HSE06 run on Sr2Cu2Zn in Immm, (100) surface, d_slab = 4.2 Å finished: calculated band gap = 0.00 eV
TASK run on MgZn3S2Se2 in Pmm2 finished: calculated band gap = 3.46 eV
EV93 run on Pt3Ga, (101) film, about 9 Å thick, with Pd for the outermost Pt finished: calculated band gap = 0.00 eV
v2-sregTM run on BAl3Sb2As2 in Cmm2 (remark: doubtful: the gap is so narrow that the bands may be crossed or inverted) finished: calculated band gap = 0.02 eV